Computed values

4H-SiC (P63mc) with Al on 6.25% of the C sites (3.0×10²¹ cm⁻³), periodic array of neutral dopants, site beside 4 Si (hexagonal), at the undoped r2SCAN lattice, site symmetry 3m, no spin-orbit coupling by r²SCAN (remark: not checked against measurements; another form is close in energy, and other methods may prefer it; the conduction band edge is ill-defined) → shift on doping of the fourth-lowest level into which the conduction band edge splits (majority spin) 0.015 eV, spectral weight of the fourth-lowest level into which the conduction band edge splits (majority spin) 11 %, shift on doping of the fifth-lowest level into which the conduction band edge splits (majority spin) 0.210 eV, spectral weight of the fifth-lowest level into which the conduction band edge splits (majority spin) 9.0 %, shift on doping of the sixth-lowest level into which the conduction band edge splits (majority spin) 0.389 eV, spectral weight of the sixth-lowest level into which the conduction band edge splits (majority spin) 29 %
heavily Ge-doped 4H-SiC (P6_3mc) with 2.08% substitution on the C sublattice (1.0×10²¹ cm⁻³), uncharged dopants in a regular array, each on a quasi-cubic site next to 4 silicon atoms, r2SCAN lattice as before doping, 3m symmetry at the dopant, SOC ignored by LAK on r2SCAN geometries (remark: not checked against measurements; another form is close in energy, and other methods may prefer it) → shift on doping of the fourth-lowest level into which the conduction band edge splits 0.226 eV, spectral weight of the fourth-lowest level into which the conduction band edge splits 11 %
heavily Sn-doped 4H-SiC (P6_3mc) with 6.25% substitution on the Si sublattice (3.0×10²¹ cm⁻³), neutral dopants periodically arranged on hexagonal sites (4 C neighbors, symmetry 3m), undoped lattice constants from r2SCAN, SOC omitted by LAK on r2SCAN geometries (remark: not checked against measurements; another form is close in energy, and other methods may prefer it) → shift on doping of the fourth-lowest level into which the conduction band edge splits 0.328 eV, spectral weight of the fourth-lowest level into which the conduction band edge splits 8 %
heavily Te-doped 4H-SiC (P6_3mc) with 2.08% substitution on the C sublattice (1.0×10²¹ cm⁻³), periodic array of neutral dopants, site beside 4 Si (hexagonal), at the undoped r2SCAN lattice, site symmetry m, no spin-orbit coupling by HSE06 on r2SCAN geometries (remark: not checked against measurements; another form is close in energy, and other methods may prefer it; the conduction band edge is ill-defined) → shift on doping of the fourth-lowest level into which the conduction band edge splits 0.123 eV, spectral weight of the fourth-lowest level into which the conduction band edge splits 13 %
4H-SiC (P63mc) with P on 6.25% of the C sites (3.0×10²¹ cm⁻³), periodic array of neutral dopants, site beside 4 Si (hexagonal), at the undoped r2SCAN lattice, site symmetry 3m, no spin-orbit coupling by r²SCAN (remark: not checked against measurements; another form is close in energy, and other methods may prefer it; its carriers are neither clearly free nor bound; the conduction band edge is ill-defined) → shift on doping of the fourth-lowest level into which the conduction band edge splits 0.163 eV, spectral weight of the fourth-lowest level into which the conduction band edge splits 17 %
heavily In-doped 4H-SiC (P6_3mc) with 6.25% substitution on the Si sublattice (3.0×10²¹ cm⁻³), neutral dopants periodically arranged on hexagonal sites (4 C neighbors, symmetry 3m), undoped lattice constants from r2SCAN, SOC omitted by TASK on r2SCAN geometries (remark: not checked against measurements; another form is close in energy, and other methods may prefer it; its carriers are neither clearly free nor bound) → shift on doping of the fourth-lowest level into which the conduction band edge splits (minority spin) 0.672 eV, spectral weight of the fourth-lowest level into which the conduction band edge splits (minority spin) 8 %
4H-SiC (P63mc) with Ga on 6.25% of the C sites (3.0×10²¹ cm⁻³), periodic array of neutral dopants, site beside 4 Si (hexagonal), at the undoped r2SCAN lattice, site symmetry 3m, no spin-orbit coupling by HSE06 on r2SCAN geometries (remark: not checked against measurements; another form is close in energy, and other methods may prefer it; the conduction band edge is ill-defined) → shift on doping of the fourth-lowest level into which the conduction band edge splits (minority spin) 0.333 eV, spectral weight of the fourth-lowest level into which the conduction band edge splits (minority spin) 23 %
substitutionally doped 2H-MoS2 (P63/mmc, Br on S, site fraction 6.25%, N_Br = 2.3×10²¹ cm⁻³), layered bulk, periodic dopants (q = 0), undoped r2SCAN+rVV10 cell, w/o SOC by r2SCAN on r2SCAN+rVV10 geometries (remark: not checked against measurements; its carriers are neither clearly free nor bound) → shift on doping of the fourth-lowest level into which the conduction band edge splits 0.151 eV, spectral weight of the fourth-lowest level into which the conduction band edge splits 8 %